compound	case	functional	remark	result
monoclinic (P21/c) Hf0.5Zr0.5O2 with Sr on 3.12% of the cation sites and compensating vacancies on 1.56% of the O sites	stress-free, one quasi-random Zr16Hf15SrO63 cell	r2SCAN+rVV10	not checked against measurements	energy relative to the polar Pca21 phase -25.2 meV per formula unit
tetragonal (P42/nmc) ZrO2:Sc with Sc at a cation-site fraction of 6.25% and compensating V_O at an O-site fraction of 1.56%	film constrained in plane to the (001) net of the polar phase, biaxially strained by +1%, own lowest-energy orientation, alloy modeled by one Zr30Sc2O63 SQS	r2SCAN+rVV10	not checked against measurements	shortest edge of the pseudocubic cell 5.052 Å; middle edge of the pseudocubic cell 5.111 Å; longest edge of the pseudocubic cell 5.313 Å